Calculated properties

aluminum phosphate (#4), -1.2% biaxial strain in the (001) plane; HISS; computed band gap 8.40 eV [observed: unstrained AlPO4 (phase not stated): optical gap 8.1 eV]